We ran DFT (r2SCAN) on CoSbS₂ (R-3m) and found that its ε2 at 3 eV excluding the intraband (Drude) term is 13 and its ε2 at 5 eV excluding the intraband (Drude) term is 6.0.